TiTlBr6 (R-3), on the lattice of TiInBr6 by GGA-PBEsol => calculated band-gap energy 0.00 eV